Simulation summary

compound & space group & functional & result \\
\hline
monoclinic Lu$_2$Si$_2$O$_7$ & C2/m & DFT-r2SCAN & inverse volume compressibility 157 GPa \\
monoclinic MnVI$_6$ & C2/m & r2SCAN+U+rVV10 & V$_{zz}$(Mn) -1.18 ×10²¹ V/m²; EFG asymmetry parameter η at the Mn site 0.36; Mn quadrupolar coupling constant C$_Q$ (absolute value) 9.41 MHz; Mn NQR frequency ν$_{NQR}$ (highest line) 2.76 MHz; V$_{zz}$(V) -6.38 ×10²¹ V/m²; EFG asymmetry parameter η at the V site 0.62 \\
TaNbW & Fmm2 & DFT-r2SCAN & real part of the dielectric constant at a wavelength of 633 nm -1.6; imaginary part of the dielectric function at 633 nm 21 \\
cubic MgCoRhAl & F$\bar{4}$3m & DFT-r2SCAN & interband part of Im ε(ω) at a photon energy of 0.5 eV 30; interband part of Im ε(ω) at a photon energy of 0.75 eV 29; interband part of Im ε(ω) at a photon energy of 1 eV 28; interband part of Im ε(ω) at a photon energy of 1.25 eV 31; interband part of Im ε(ω) at a photon energy of 1.5 eV 30; interband part of Im ε(ω) at a photon energy of 2 eV 24 \\
Pt5Cu6Ag & Cmmm & DFT-r2SCAN & ρ × λ (worst axis) 12.0 ×10⁻¹⁶ Ω m² \\
trigonal Te$_2$Se & P$\bar{3}$m1 & r2SCAN+rVV10 & V/N 28.3 Å3/atom \\
trigonal Rb$_3$BiPa$_2$O$_9$ & P$\bar{3}$m1 & DFT-r2SCAN & Pa 6d electron count per atom (filled states) 1.7; occupied Pa 6d band center relative to the valence band maximum -2.56 eV; Pa 5f electron count per atom (filled states) 1.5; occupied Pa 5f band center relative to the valence band maximum -1.52 eV; O 2p electron count per atom (filled states) 4.8; occupied O 2p band center relative to the valence band maximum -1.57 eV \\
rhombohedral K$_2$TlYF$_6$ & R3 & DFT-r2SCAN & hole effective mass m$_h$* in the (001) plane 3.2 m₀; m$_h$* along c 3.0 m₀ \\